Simulation summary

Cl substituting for S in CsYbS2 in P63/mmc (1 in 16) was studied in r2SCAN (remark: doubtful), where its density of states within about 0.4 eV of the Fermi level equals 2.907 states/eV per atom.

Within r2SCAN, ScBi$_{2}$O$_{4}$I in #123 is found to have a lattice constant a of 3.821 Å, a lattice constant c of 9.634 Å, a density of 7.720 g/cm³, a mean distance to the nearest neighbour of 2.406 Å and a mean distance from Sc to its 8 nearest neighbours of 2.297 Å.

The (100) surface of Fe3Al4 in I4/mmm (5.9 Å film) was studied in HISS (remark: doubtful: the cells may be in different spin or electronic states, so their differences needn't come from the stated change), where its magnetic moment equals 1.08 μB per atom.

Within r2SCAN+D3(BJ), the GeO$_{2}$ (100) surface in #33 (5.2 Å film) is found to have an ionization energy of 8.52 eV.

the MnAu$_{2}$Zn (110) surface in #225 (8.9 Å film) was studied in WC, where its magnetic moment equals 1.06 μB per atom.

Within PBEsol, the (010) surface of Nb2IrPdSi2 in Pmc21 (22.0 Å film) is found to have a work function of 4.52 eV.

The neutral strontium self-interstitial in SrSe$_{2}$ in #15 (24-atom cell, Se-rich) was studied in PBEsol, where its formation energy equals 2.95 eV.

A neutral aluminum vacancy in TiCoAl in #63 (36-atom cell, from the pure elements) was studied in r2SCAN+rVV10, where its formation energy equals 3.25 eV.

Within r2SCAN+D3(BJ), HfSeH2 in R-3m is found to have a theoretical smallest direct gap of 1.171 eV.

Ag3PSe4 in I-42m was studied in HSE06, where its onset of strong absorption (10 per μm) equals 2.421 eV, its reflectance at 589 nm equals 24.44 %, its refractive index at 589 nm equals 2.935, its extinction coefficient at 589 nm equals 0.230, its refractive index at 193 nm equals 2.280 and its extinction coefficient at 193 nm equals 1.252.

ZrPtSe4 in C2/m was studied in EV93, where its theoretical band gap equals 0.65 eV.

Within r2SCAN, nitrogen substituting for oxygen (site 6 of 6) in MnI$_{2}$O$_{6}$ in #4 (8.33% N) (remark: not the ground state; doubtful) is found to have a lattice constant b of 5.073 Å, a mean distance from the doped site to its nearest neighbour of 1.882 Å and a change in volume per atom of -2.701 %.

Within r2SCAN, Sc$_{3}$CoAg$_{2}$ in #65 is found to have a formation energy of -0.25 eV per atom.

Within PBEsol, the (010) surface of La3Au2Si4 in C2/m (4.2 Å film) is found to have a density of states within about 0.2 eV of the Fermi level of 0.567 states/eV per atom.

Within r2SCAN, TiTaNb$_{6}$ in #38 is found to have a lattice constant a of 4.632 Å, a lattice constant b of 6.613 Å and a lattice constant c of 9.342 Å.

Within PBEsol, Ga_Ni in barium nickelate in P6_3mc (1 out of 6) is found to have a lattice constant a of 5.591 Å, a lattice constant c of 4.829 Å, a mean distance from the doped site to its 6 nearest neighbours of 1.993 Å and a change in volume per atom of 0.936 %.

the Sc$_{5}$CoNi$_{4}$ (110) surface in #123 (4.4 Å film) was studied in PBEsol, where its work function equals 3.32 eV.

Within MGGAC, MgPdGa in #62 is found to have a density of states within about 0.4 eV of the Fermi level of 0.303 states/eV per atom.

Within r2SCAN, a neutral aluminum vacancy in Ba$_{2}$Al in #139 (27-atom cell) is found to have a density of states within about 0.4 eV of the Fermi level of 0.916 states/eV per atom.

Within PET-OMAD-S (machine-learned potential), a neutral silicon vacancy in Ni$_{9}$SiSb$_{2}$ in #123 (48-atom cell, from the pure elements) is found to have a formation energy of 3.26 eV.

Within r2SCAN+D3(BJ), a neutral platinum antisite on the selenium site (site 2 of 3) in Pt$_{3}$TeS$_{2}$Se$_{3}$ in #156 (36-atom cell) (remark: doubtful: the result may have an error that comes from the set-up or the analysis) is found to have a mean outward shift of the defect site's first shell of neighbours of -0.057 Å.

Within HSE06, tellurium substituting for copper (site 1 of 2) in enargite-type Cu$_{3}$SbS$_{4}$ (1 in 12) is found to have a density of states within about 0.4 eV of the Fermi level of 0.241 states/eV per atom.

Within LDA, the neutral silicon self-interstitial in Mg$_{2}$SiO$_{4}$ in #122 (56-atom cell, from the pure elements) (remark: doubtful: it includes the strain energy of another functional's geometry) is found to have a formation energy of 4.45 eV.

Within HSE12s, the AuCrTe$_{2}$ (11-20) surface in #166 (5.9 Å film) is found to have a theoretical band gap of 0.00 eV.

Within PBEsol+DMFT, the (101) surface of Co4PdAl5 in P4/mmm (5.5 Å film) is found to have a theoretical band gap of 0.00 eV.

Within HSE06, the (100) surface of BaS3 in Aea2 (10.3 Å film) is found to have a surface energy of 0.25 J/m².

MgCd$_{2}$Se$_{3}$ in #164 was studied in PBEsol (remark: doubtful: the gap is so narrow that the bands may be crossed or inverted), where its theoretical band gap equals 0.11 eV.

Within SevenNet-0 (machine-learned potential), CaGa$_{4}$O$_{7}$ in #15 is found to have a formation energy of -2.13 eV per atom.

Within PET-OMAD-S (machine-learned potential), the MgLaPd$_{4}$In$_{2}$ (11-20) surface in #166 (11.3 Å film) is found to have a surface energy of 1.04 J/m².

Ti$_{2}$Si in #140 was studied in PBEsol, where its density of states within about 0.4 eV of the Fermi level equals 0.654 states/eV per atom.

Zn substituting for In (site 2 of 3) in In3GaSe4 in R3m (1 in 12) was studied in r2SCAN+D3(BJ), where its lattice constant a equals 3.958 Å, its lattice constant c equals 48.96 Å, its mean distance from the doped site to its 4 nearest neighbours equals 2.498 Å and its change in volume per atom equals -2.076 %.

Within r2SCAN+SOC, the (100) surface of Cs2ZnSnTe4 in I-42m (18.0 Å film) is found to have an ionization energy of 5.13 eV.